{"formula": "1T-tin diselenide", "sg": "P3̄m1", "case": "two-dimensional structure, 4 ML", "xc": "r2SCAN+rVV10", "electron affinity (EA) [eV]": 5.36, "measured": "SnSe2 (P-3m1): electron affinity 5.18 eV (n-type)"}
{"formula": "(112̄0)-oriented α-alane surface", "case": "t_film = 4.5 Å", "xc": "DFT-PBE", "electron affinity (EA) [eV]": 3.38}
{"formula": "barium tetrafluorostannate", "case": "neutral Vac_Sn in a sheet, supercell of 24 atoms", "xc": "HSE06@PBE", "electron affinity (EA) [eV]": 3.71}
{"formula": "(100)-oriented orthorhombic zinc silicon nitride surface", "case": "t_film = 5.2 Å", "xc": "DFT-PBEsol", "electron affinity (EA) [eV]": 3.32}
{"formula": "(112̄0)-oriented Y₃AlN₄ surface", "sg": "R3̄m", "case": "t_film = 5.0 Å", "xc": "HSEsol", "electron affinity (EA) [eV]": 2.48}
{"formula": "(101̄0)-oriented Cd₃Zn₃TeS₂Se₃ surface", "sg": "P31m", "case": "t_film = 18.9 Å", "xc": "DFT (LDA)", "electron affinity (EA) [eV]": 4.47}
{"formula": "ordered MoSe₀.₅S₁.₅", "sg": "Cm", "case": "two-dimensional structure, 1 ML", "xc": "PBE+D3(BJ)", "remark": "doubtful", "electron affinity (EA) [eV]": 3.80}
{"formula": "(001)-oriented tetragonal γ-lithium aluminum oxide surface", "case": "t_film = 6.3 Å", "xc": "LAK", "electron affinity (EA) [eV]": 2.33}
{"formula": "(112̄0)-oriented ordered Ga₀.₅Al₀.₅N surface", "sg": "P3m1", "case": "t_film = 7.9 Å", "xc": "HSE06@PBE", "electron affinity (EA) [eV]": 3.16}
{"formula": "(110)-oriented chalcopyrite silver thiogallate surface", "case": "t_film = 10.0 Å", "xc": "PBE+D3(BJ)", "electron affinity (EA) [eV]": 4.23}
{"formula": "(101̄0)-oriented wurtzite boron nitride surface", "case": "t_film = 11.1 Å", "xc": "revTPSS", "electron affinity (EA) [eV]": 2.48, "measured": "BN (cubic, F-43m): electron affinity -0.3 eV"}
{"formula": "(001)-oriented ordered Ge₀.₅Si₀.₅O₂ surface", "sg": "P2₁", "case": "t_film = 14.0 Å", "xc": "DFT-PBEsol", "electron affinity (EA) [eV]": 5.39}